Computed values

HSE gives K on Zr's site in HfZrO4 (P-1) (an ordered alloy) (remark: the host's gap may be too narrow) a (+/0) charge transition level above the VBM of 0.90 eV, a (+/0) charge transition level below the CBM of 4.55 eV, a (0/-) charge transition level above the VBM of 1.35 eV, a (0/-) charge transition level below the CBM of 4.09 eV, a (-/3-) charge transition level above the VBM of 1.65 eV and a (-/3-) charge transition level below the CBM of 3.80 eV.

RPBE//r2SCAN+rVV10 gives the reaction Ti* + F* + HI(g) → TiI* + HF(g) at a top Ti atom (originally bonded to 4 O and 2 F) on fluorinated anatase TiO2(101) with an F coverage of 10.3 nm⁻² (1.16 nm² cell) (remark: not checked against measurements) a ΔE_uptake of the ligand of 0.38 eV.

GGA-PBEsol gives the band of the antisymmetric C-H stretch of CH3 bonded to N (the higher in wavenumber of 2 such; 2 modes per cell) at the reacting site after the step SiMe3(NMe2) → SiMe3* + NMe2* on pristine (010) face of beta-Ga2O3 (1.4 nm² cell) (remark: such values missed their lab check in r2SCAN+rVV10; the product may have lower forms) an intensity-weighted mean harmonic frequency of 3032 cm-1.

CCSD(T)//ωB97X-D3(BJ) predicts that the gas-phase protolysis SiH(CH3)2(N(CH3)2) + H2 → SiH2(CH3)(N(CH3)2) + CH4 has a heat of reaction ΔH at 298 K of -10.7 kJ/mol.

LDA on r2SCAN+rVV10 geometries predicts that a free-standing (001) slab of tetragonal (P42/nmc) ZrO2 with 6 cation layers (indexed on a 3.6 × 3.6 × 5.2 Å cell, with 1 NH3 taken up on each face per 26 Å² cell) (remark: not checked against measurements; the film left that phase as it relaxed, and what it became depends on the search; sensitive to the arrangement of H) has an unsigned vacuum potential jump ΔV_vac between opposite faces of 0.00 eV.

r2SCAN molecular dynamics predicts that a PKA on the Sb sublattice of diantimony tritelluride (Sb2Te3) (tetradymite structure, bonded to 6 Te, 140-atom cell at 0 K, at r2SCAN+rVV10's lattice) (remark: not checked against measurements) has a mean threshold displacement energy for any lasting damage, over 6 random directions of 15.1 eV, a minimum threshold displacement energy Ed,min for any permanent damage, over 12 sampled recoil directions of 4.19 eV and a ⟨Ed⟩ (Frenkel pair, not necessarily of the recoiling atom), 6 random directions of 16.1 eV.

BEEF-vdW on rev-vdW-DF2 geometries predicts that an ordered monolayer of the phosphonic acid C7H9O3P (R-PO(OH)2 → RPO3H* + H*, R = benzyl, H* on a surface anion) on bare AlN(10-10) surface (3.24 molecules per nm², 1 per cell) (remark: this kind of calculation missed its lab check; such changes were mostly too negative; protons moved, so the layer isn't quite the equation's product) has a Φ_coated − Φ_uncoated (step in E_vac at zero band bending) of 1.11 eV.

rev-vdW-DF2 predicts that an ordered monolayer of the carboxylic acid C13H10O2 (R-COOH → RCOO* + H*, R = biphenyl-4-yl, H* on a surface anion) on bare rutile SnO2(110) (4.66 molecules per nm², 2 per cell) (remark: this kind of calculation missed its lab check; sensitive to the slab's thickness; not every molecule is bonded to the surface; protons moved, so the layer isn't quite the equation's product) has an adlayer thickness from the outermost atom of the uncoated surface to that of the adsorbates, disregarding hydrogen of 10.7 Å.

r2SCAN+rVV10 gives the reaction SiH2Br2(g) → SiH2Br* + Br* (dissociative adsorption) at the two atoms of one dimer (bare Ge and bare Ge) on hydrogen-passivated (2×1) reconstruction of the germanium (001) surface, outside the reaction site (2.56 nm² cell) a TS distance between the Si and Ge atoms that become bonded of 2.83 Å, a TS distance between the Br and Ge atoms that become bonded of 2.62 Å, a TS bond length of the Si–Br bond that is cleaved of 2.36 Å and a lower bound on the TS imaginary frequency of 46 cm-1.

HSE06 on r2SCAN geometries gives an O atom (bonded to 2 Ga and 1 Zn at 1.83 to 1.98 Å) in a-GaZnO (Ga:Zn = 2:1) (defect-free, quenched sample 3) (remark: such values missed their lab check; a learned potential made the glass) a ¹⁷O QCC (C_Q) of 5.98 MHz.

r²SCAN gives the recoil ejection of AlF from the surface of initially bare Al(111), then modified (added F: 10.9 per nm²) (kick along the outward normal to the group AlF as a whole, which has 4 Al-F bonds to the surface and whose Al lies 1.55 Å below the highest atom, 0.83 nm² cell at 0 K) a mean Al-F bond length between it and the substrate before the kick of 1.81 Å, a length of the group's internal Al-F bond before the kick of 1.64 Å, an initial net Bader charge of the group of 1.71 e, an atoms-in-molecules (AIM) charge on the kicked Al before the impulse of 2.54 e and an average Bader charge on the bonded F neighbours prior to recoil of -0.90 e.

harmonic transition-state theory on rev-vdW-DF2 predicts that SiH2I2(ads) → SiH2I(ads) + I(ads) on Si-terminated CoSi2(111), acac-precovered at 3.4 nm⁻² (1.49 nm² cell, acac: acetylacetonate) (remark: this method missed its lab check on clean surfaces' barriers; the layer has a lower arrangement that the search missed; the surface itself rearranges; counts from the reactant's rearranged layer; the top may be too high, as its layer is in a higher form than the reactant's; the barrier may be too low, as DFT didn't follow the whole path; a lower path may have been missed) has a decadic logarithm of the reactive sticking coefficient at 300 °C in the absence of blocking by the layer of -8.9.

r2SCAN+rVV10 gives α-MoO3(010) following HBr adsorption on the bare surface to θ = 7.0 nm⁻² (1.29 nm² cell) (remark: a rebuilt layer, which a real surface needn't reach; the slab may be too thin) a change in vacuum level on surface modification, aligned to the potential in the slab interior of -1.37 eV.

r2SCAN+rVV10 gives the etch step (*As)(*Br)GaBr2 → the surface without it + GaBr3(g) (GaBr3 leaving; once the site has reacted with 3 Br2) on bare (110) surface of In0.5Ga0.5As (1.46 nm² cell) (remark: not checked against measurements; no saddle was found; the alloy is an ordered stand-in) a kinetic barrier of 1.12 eV and an overall barrier height (greatest energy of any state above any preceding one, desorption steps included) of 1.12 eV.

optB88-vdW//rev-vdW-DF2 predicts that SiH2SiH2 adsorbed on Si-terminated Mo3Si(110) precovered with 17.7 F per nm² (1.35 nm² cell) (remark: the same calculation in rev-vdW-DF2 missed its lab check on clean surfaces; the surface itself rearranges; only a state on top of the layer, and a chemisorbed one may have been missed) has a ΔE_form (ref. SiH4(g) and H2(g)) of 1.71 eV.

r²SCAN predicts that an O atom (bonded to 3 Ga at 1.89 to 1.92 Å) (the lower in coupling of 2 such) in a-GaZnO (Ga:Zn = 5:1) (defect-free, quenched sample 5) (remark: such values missed their lab check; a learned potential made the glass) has a ¹⁷O QCC (C_Q) of 4.43 MHz and a η (EFG) of 0.51.

LC-ωPBE-D3(BJ)/SMD//B3LYP-D4 gives Si-N bond breaking by 2 HF (aqueous, Si3N4 cluster model SiH(OH)2-NHSiH3) (3 further explicit waters, etchant at 1 mol/L, its parts already together, associative path) (remark: this method missed its lab check) a Gibbs energy change ΔG for forming the prereaction complex from the separated reactants at 25 °C of 25.8 kJ/mol, a ΔG‡(TS1) vs. separated reactants (Si–F formation, 25 °C) of 48.1 kJ/mol, a relative Gibbs energy of the intermediate adduct (25 °C, separated reactants taken as zero) of -10.4 kJ/mol and a ΔGPC relative to isolated reactants (T = 25 °C) of -45.0 kJ/mol.

optB86b-vdW gives ZrSSe/HfSe2 heterobilayer (top/bottom) in AbC/CaB stacking, upper layer S-Zr-Se bottom to top (sites lettered from the bottom, anions in capitals, strained to a common lattice) (remark: not checked against measurements; sensitive to the choice of valence shells) a ΔE_stack vs. AbC AbC of 81.09 meV per unit cell and an interlayer distance between facing atomic planes of 3.536 Å.

ωB97X-D3(BJ) predicts that the gas-phase ligand exchange Mo((CH3)3CN)2Cl2 + Si2H6 → MoH((CH3)3CN)2Cl + SiH3SiH2Cl has a singlet TS entropy relative to isolated reactants (T = 298 K, p = 1 bar) of -179.4 J/(mol K) and a ZPE contribution to ΔH‡ relative to the separated reactants on the singlet surface of 6.2 kJ/mol.

r²SCAN predicts that the boron self-interstitial in cubic boron nitride (BN) (F-43m) (charge -1, Cs but nearly C2v symmetry, local vibrational mode: the highest of 3, mainly a stretch of N-B) has a ¹¹B→¹⁰B isotope shift of the harmonic frequency for the defect's B atom of 43.2 cm-1 and a harmonic ¹⁴N → ¹⁵N isotope shift for an N atom 1.32 Å from the defect B atom of -25.6 cm-1.

DD-RSH-CAM predicts that an argon interstitial in trigonal yttrium oxide fluoride (remark: a lower state may be missing; the carriers may be the host's own; a charge may not be stable; this method missed its lab check on levels) has a no-phonon line energy for electron trapping by the defect in charge state +1 of 6.47 eV, a relaxation energy E_rel (electron capture, initial charge +1) of 1.76 eV, an average vibrational quantum for electron capture by a centre of charge +1 of 49 meV, a Huang–Rhys factor S (lower bound, electron capture, q = +1) of 35.7, a classical NMP barrier (e⁻ capture, initial charge state +1) of 3.17 eV and a vertical emission energy for radiative electron capture by the +1 state of 4.71 eV.

DD-r2SCAN gives As on In's site in zinc-blende InP (F-43m) (net spin 1 μB at charge +1 and 0 μB at charge 0) (remark: such values missed their lab check) a photoluminescence linewidth at 0 K for recombination of a conduction-band electron with the defect in charge state +1 of 0.16 eV and a luminescence band width at 0 K for capture of a hole by the defect with charge 0 of 0.16 eV.

PBEsol on HSE06 geometries gives the zinc-magnesium pair (Zn_In–Mg_In) in bixbyite diindium trioxide (charge -1, spin 1/2, on the In site with 6 O at a mean 2.18 Å and the In site with 6 O at a mean 2.19 Å, about C1 symmetry, nucleus: Zn with 5 O at 2.01 to 2.24 Å, part of the defect, 2.67 Å from the atom with the most spin) (remark: this charge is never the stable one) a zinc-67 nuclear quadrupole coupling constant (NQCC) of 17.1 MHz and a N↑ − N↓ in the atom's Voronoi cell of 0.017 electrons.

GGA-PBEsol gives wz-GaN:Be,Si with 12.5% Be and 12.5% Si as percentages of all cation sites (stress-free, one quasi-random Ga36Be6Si6N48 cell, uniform polarization reversal through the layered hexagonal structure) (remark: the same calculation in r2SCAN+rVV10 missed its lab check; real films switch at far lower fields) an Ec,int from the path's maximum slope, forward direction of 36.7 MV/cm and an intrinsic Ec from the steepest slope of the path (backward) of 36.9 MV/cm.